Simulation summary

Within MACE-MPA-0 (machine-learned potential), tetragonal PtAg2Cu4 [I4/mmm] is found to have an enthalpy of formation of 0.1 eV atom⁻¹. Mg2Cd2HgSe5 [Imm2] was studied in r2SCAN meta-GGA, where its enthalpy of formation equals -0.9 eV atom⁻¹. Tl2SnHg2Te4 [C2/m] was studied in r2SCAN meta-GGA, where its enthalpy of formation equals -0.2 eV atom⁻¹. Within vdW-DF3-opt2, monoclinic PbCdSTe [Cm] is found to have an enthalpy of formation of -0.4 eV atom⁻¹.